{"compound": "glassy Hf0.55Lu0.34Al0.11Ox", "method": "r²SCAN+rVV10", "remark": "a learned potential made the glass", "harmonic heat capacity (100 K) [J/(g K)]": 0.122, "harmonic heat capacity (150 K) [J/(g K)]": 0.178, "harmonic heat capacity (200 K) [J/(g K)]": 0.222, "harmonic heat capacity (250 K) [J/(g K)]": 0.255, "harmonic heat capacity (300 K) [J/(g K)]": 0.280, "harmonic heat capacity (400 K) [J/(g K)]": 0.311}
{"compound": "glassy indium tungsten oxide (In0.89W0.11O1.665)", "method": "r²SCAN+rVV10", "remark": "a learned potential made the glass", "harmonic heat capacity (100 K) [J/(g K)]": 0.162, "harmonic heat capacity (150 K) [J/(g K)]": 0.232, "harmonic heat capacity (200 K) [J/(g K)]": 0.284, "harmonic heat capacity (250 K) [J/(g K)]": 0.323, "harmonic heat capacity (300 K) [J/(g K)]": 0.350, "harmonic heat capacity (400 K) [J/(g K)]": 0.385}
{"compound": "glassy Te0.68Se0.16Ge0.11Si0.05", "method": "r²SCAN+rVV10", "remark": "a learned potential made the glass", "harmonic heat capacity (500 K) [J/(g K)]": 0.226, "harmonic heat capacity (600 K) [J/(g K)]": 0.227}
{"compound": "amorphous Co79Hf15Mo6", "method": "r²SCAN", "remark": "a learned potential made the glass", "harmonic heat capacity (500 K) [J/(g K)]": 0.307, "harmonic heat capacity (600 K) [J/(g K)]": 0.309}
{"compound": "glassy silicon barium aluminum boron oxynitride (Si0.84Ba0.06Al0.05B0.05O1.328N0.375)", "method": "r²SCAN+rVV10", "remark": "a learned potential made the glass", "harmonic heat capacity (500 K) [J/(g K)]": 0.877, "harmonic heat capacity (600 K) [J/(g K)]": 0.936}
{"compound": "amorphous Fe90Nb5Ta5", "method": "r²SCAN", "remark": "a learned potential made the glass; some cells are partly ordered", "harmonic heat capacity (500 K) [J/(g K)]": 0.379, "harmonic heat capacity (600 K) [J/(g K)]": 0.382}
{"compound": "glassy Sn0.57In0.22Zn0.11Ga0.1Ox", "method": "r²SCAN+rVV10", "remark": "a learned potential made the glass", "harmonic heat capacity (100 K) [J/(g K)]": 0.165, "harmonic heat capacity (150 K) [J/(g K)]": 0.244, "harmonic heat capacity (200 K) [J/(g K)]": 0.306, "harmonic heat capacity (250 K) [J/(g K)]": 0.353, "harmonic heat capacity (300 K) [J/(g K)]": 0.386, "harmonic heat capacity (400 K) [J/(g K)]": 0.429}
{"compound": "glassy Hf0.62Al0.27La0.11Ox", "method": "r²SCAN+rVV10", "remark": "a learned potential made the glass", "harmonic heat capacity (500 K) [J/(g K)]": 0.382, "harmonic heat capacity (600 K) [J/(g K)]": 0.396}
{"compound": "glassy Ge0.45Se0.29Te0.15Sb0.11", "method": "r²SCAN+rVV10", "remark": "a learned potential made the glass", "harmonic heat capacity (100 K) [J/(g K)]": 0.207, "harmonic heat capacity (150 K) [J/(g K)]": 0.242, "harmonic heat capacity (200 K) [J/(g K)]": 0.258, "harmonic heat capacity (250 K) [J/(g K)]": 0.266, "harmonic heat capacity (300 K) [J/(g K)]": 0.271, "harmonic heat capacity (400 K) [J/(g K)]": 0.276}
{"compound": "glassy S0.62As0.38", "method": "r²SCAN+rVV10", "remark": "a learned potential made the glass", "harmonic heat capacity (100 K) [J/(g K)]": 0.286, "harmonic heat capacity (150 K) [J/(g K)]": 0.368, "harmonic heat capacity (200 K) [J/(g K)]": 0.418, "harmonic heat capacity (250 K) [J/(g K)]": 0.447, "harmonic heat capacity (300 K) [J/(g K)]": 0.466, "harmonic heat capacity (400 K) [J/(g K)]": 0.486}
{"compound": "glassy B0.41Al0.4Si0.19Ox", "method": "r²SCAN+rVV10", "remark": "a learned potential made the glass", "harmonic heat capacity (500 K) [J/(g K)]": 1.08, "harmonic heat capacity (600 K) [J/(g K)]": 1.15}
{"compound": "melt-quenched amorphous Ta0.76Mo0.19Ni0.05", "method": "r²SCAN", "remark": "a learned potential made the glass; some cells are partly ordered", "harmonic heat capacity (100 K) [J/(g K)]": 0.115, "harmonic heat capacity (150 K) [J/(g K)]": 0.135, "harmonic heat capacity (200 K) [J/(g K)]": 0.144, "harmonic heat capacity (250 K) [J/(g K)]": 0.149, "harmonic heat capacity (300 K) [J/(g K)]": 0.151, "harmonic heat capacity (400 K) [J/(g K)]": 0.154}
{"compound": "amorphous Si94N6 at 2.399 g/cm³", "method": "r²SCAN+rVV10", "remark": "a learned potential made the glass", "harmonic heat capacity (100 K) [J/(g K)]": 0.291, "harmonic heat capacity (150 K) [J/(g K)]": 0.456, "harmonic heat capacity (200 K) [J/(g K)]": 0.579, "harmonic heat capacity (250 K) [J/(g K)]": 0.665, "harmonic heat capacity (300 K) [J/(g K)]": 0.724, "harmonic heat capacity (400 K) [J/(g K)]": 0.796}
{"compound": "glassy Al0.61Zr0.32Nb0.07Ox", "method": "r²SCAN+rVV10", "remark": "a learned potential made the glass", "harmonic heat capacity (500 K) [J/(g K)]": 0.732, "harmonic heat capacity (600 K) [J/(g K)]": 0.765}
{"compound": "glassy Al0.4Sn0.4In0.2Ox", "method": "r²SCAN+rVV10", "remark": "a learned potential made the glass", "harmonic heat capacity (100 K) [J/(g K)]": 0.167, "harmonic heat capacity (150 K) [J/(g K)]": 0.262, "harmonic heat capacity (200 K) [J/(g K)]": 0.340, "harmonic heat capacity (250 K) [J/(g K)]": 0.401, "harmonic heat capacity (300 K) [J/(g K)]": 0.446, "harmonic heat capacity (400 K) [J/(g K)]": 0.507}
{"compound": "glassy silicon aluminum oxynitride (Si0.87Al0.13O0.337N1.066)", "method": "r²SCAN+rVV10", "remark": "a learned potential made the glass", "harmonic heat capacity (100 K) [J/(g K)]": 0.175, "harmonic heat capacity (150 K) [J/(g K)]": 0.328, "harmonic heat capacity (200 K) [J/(g K)]": 0.470, "harmonic heat capacity (250 K) [J/(g K)]": 0.594, "harmonic heat capacity (300 K) [J/(g K)]": 0.700, "harmonic heat capacity (400 K) [J/(g K)]": 0.858}
{"compound": "melt-quenched amorphous molybdenum-tungsten (60 at.% Mo and 40 at.% W)", "method": "r²SCAN", "remark": "a learned potential made the glass; some cells are partly ordered", "harmonic heat capacity (500 K) [J/(g K)]": 0.187, "harmonic heat capacity (600 K) [J/(g K)]": 0.188}
{"compound": "glassy lanthanum aluminum oxynitride (La0.52Al0.48O0.93N0.38)", "method": "r²SCAN+rVV10", "remark": "a learned potential made the glass", "harmonic heat capacity (500 K) [J/(g K)]": 0.485, "harmonic heat capacity (600 K) [J/(g K)]": 0.501}
{"compound": "glassy zirconium aluminum hafnium oxynitride (Zr0.42Al0.3Hf0.28O1.586N0.176)", "method": "r²SCAN+rVV10", "remark": "a learned potential made the glass", "harmonic heat capacity (500 K) [J/(g K)]": 0.486, "harmonic heat capacity (600 K) [J/(g K)]": 0.505}
{"compound": "glassy In0.8Al0.13Zn0.07Ox", "method": "r²SCAN+rVV10", "remark": "a learned potential made the glass", "harmonic heat capacity (100 K) [J/(g K)]": 0.171, "harmonic heat capacity (150 K) [J/(g K)]": 0.250, "harmonic heat capacity (200 K) [J/(g K)]": 0.312, "harmonic heat capacity (250 K) [J/(g K)]": 0.356, "harmonic heat capacity (300 K) [J/(g K)]": 0.388, "harmonic heat capacity (400 K) [J/(g K)]": 0.428}
{"compound": "glassy Te0.53Ge0.34Se0.13", "method": "r²SCAN+rVV10", "remark": "a learned potential made the glass", "harmonic heat capacity (100 K) [J/(g K)]": 0.187, "harmonic heat capacity (150 K) [J/(g K)]": 0.213, "harmonic heat capacity (200 K) [J/(g K)]": 0.225, "harmonic heat capacity (250 K) [J/(g K)]": 0.231, "harmonic heat capacity (300 K) [J/(g K)]": 0.235, "harmonic heat capacity (400 K) [J/(g K)]": 0.238}
{"compound": "melt-quenched amorphous Zr0.5Nb0.29Ta0.21", "method": "r²SCAN", "remark": "a learned potential made the glass; some cells are partly ordered", "harmonic heat capacity (500 K) [J/(g K)]": 0.222, "harmonic heat capacity (600 K) [J/(g K)]": 0.223}
{"compound": "amorphous Hf95Al5 oxynitride with 14% N", "method": "r²SCAN+rVV10", "remark": "a learned potential made the glass", "harmonic heat capacity (100 K) [J/(g K)]": 0.113, "harmonic heat capacity (150 K) [J/(g K)]": 0.167, "harmonic heat capacity (200 K) [J/(g K)]": 0.210, "harmonic heat capacity (250 K) [J/(g K)]": 0.243, "harmonic heat capacity (300 K) [J/(g K)]": 0.267, "harmonic heat capacity (400 K) [J/(g K)]": 0.298}
{"compound": "glassy Si0.55Li0.33Y0.12Ox", "method": "r²SCAN+rVV10", "remark": "a learned potential made the glass", "harmonic heat capacity (100 K) [J/(g K)]": 0.279, "harmonic heat capacity (150 K) [J/(g K)]": 0.441, "harmonic heat capacity (200 K) [J/(g K)]": 0.573, "harmonic heat capacity (250 K) [J/(g K)]": 0.679, "harmonic heat capacity (300 K) [J/(g K)]": 0.765, "harmonic heat capacity (400 K) [J/(g K)]": 0.889}
{"compound": "amorphous W40Ni30P20B10", "method": "r²SCAN", "remark": "a learned potential made the glass", "harmonic heat capacity (500 K) [J/(g K)]": 0.241, "harmonic heat capacity (600 K) [J/(g K)]": 0.245}
{"compound": "glassy HfSiZrOx (Hf:Si:Zr = 59:30:11)", "method": "r²SCAN+rVV10", "remark": "a learned potential made the glass", "harmonic heat capacity (100 K) [J/(g K)]": 0.137, "harmonic heat capacity (150 K) [J/(g K)]": 0.207, "harmonic heat capacity (200 K) [J/(g K)]": 0.262, "harmonic heat capacity (250 K) [J/(g K)]": 0.306, "harmonic heat capacity (300 K) [J/(g K)]": 0.339, "harmonic heat capacity (400 K) [J/(g K)]": 0.384}
{"compound": "glassy Sb0.34Te0.34Ge0.32", "method": "r²SCAN+rVV10", "remark": "a learned potential made the glass", "harmonic heat capacity (500 K) [J/(g K)]": 0.228, "harmonic heat capacity (600 K) [J/(g K)]": 0.229}
{"compound": "glassy Te0.79Se0.16Ge0.05", "method": "r²SCAN+rVV10", "remark": "a learned potential made the glass", "harmonic heat capacity (100 K) [J/(g K)]": 0.177, "harmonic heat capacity (150 K) [J/(g K)]": 0.194, "harmonic heat capacity (200 K) [J/(g K)]": 0.202, "harmonic heat capacity (250 K) [J/(g K)]": 0.206, "harmonic heat capacity (300 K) [J/(g K)]": 0.208, "harmonic heat capacity (400 K) [J/(g K)]": 0.210}
{"compound": "glassy silicon aluminum oxynitride (Si0.53Al0.47O0.901N0.576)", "method": "r²SCAN+rVV10", "remark": "a learned potential made the glass", "harmonic heat capacity (500 K) [J/(g K)]": 0.984, "harmonic heat capacity (600 K) [J/(g K)]": 1.05}
{"compound": "amorphous Ni56Co29Si15", "method": "r²SCAN", "remark": "a learned potential made the glass; some cells are partly ordered", "harmonic heat capacity (100 K) [J/(g K)]": 0.238, "harmonic heat capacity (150 K) [J/(g K)]": 0.327, "harmonic heat capacity (200 K) [J/(g K)]": 0.375, "harmonic heat capacity (250 K) [J/(g K)]": 0.402, "harmonic heat capacity (300 K) [J/(g K)]": 0.418, "harmonic heat capacity (400 K) [J/(g K)]": 0.436}
{"compound": "glassy C0.69N0.13Si0.11O0.07 (ρ = 3.003 g/cm³)", "method": "r²SCAN+rVV10", "remark": "a learned potential made the glass; the glass is under strong stress; the alloy has partly unmixed", "harmonic heat capacity (100 K) [J/(g K)]": 0.123, "harmonic heat capacity (150 K) [J/(g K)]": 0.262, "harmonic heat capacity (200 K) [J/(g K)]": 0.414, "harmonic heat capacity (250 K) [J/(g K)]": 0.563, "harmonic heat capacity (300 K) [J/(g K)]": 0.703, "harmonic heat capacity (400 K) [J/(g K)]": 0.941}
{"compound": "melt-quenched amorphous Fe0.8P0.11Co0.09", "method": "r²SCAN", "remark": "a learned potential made the glass", "harmonic heat capacity (500 K) [J/(g K)]": 0.451, "harmonic heat capacity (600 K) [J/(g K)]": 0.456}